{"compound": "NaBaHfBiO₆", "space_group": "F-43m", "method": "PBE+U", "computed band gap [eV]": 1.47}
{"compound": "tetragonal WO₃", "space_group": "P4/nmm", "system": "-3% (110) biaxial strain", "method": "DFT-PBE", "lattice constant a [Å]": 5.274, "lattice constant c [Å]": 3.878, "density [g/cm³]": 7.143, "mean distance to the nearest neighbour [Å]": 1.818, "longest distance from W to its first shell of neighbours [Å]": 1.915, "experimental value": "unstrained WO3 (P21/c): density 7.27 g/cm³ (X-ray density); unstrained WO3 (tetragonal, P4/nmm): a = 5.25, c = 3.915 Å (above 700 °C)"}
{"compound": "Ga₂NP", "space_group": "Cm", "system": "+0.5% strain applied along the [001] axis", "method": "PBE+D3(BJ)", "energy relative to the unstrained cell [meV/atom]": 0.196, "uniaxial stress, positive in tension [GPa]": 0.799}
{"compound": "MgO", "space_group": "Fm-3m", "method": "MACE-MPA-0 (machine-learned potential)", "longitudinal speed of sound in a polycrystal [km/s]": 9.300, "transverse speed of sound in a polycrystal [km/s]": 5.739, "elastic Debye temperature [K]": 885.6, "experimental value": "longitudinal speed of sound 9.57 km/s, transverse speed of sound 5.76 km/s (293 K), Debye temperature 946 K (periclase, single crystal)"}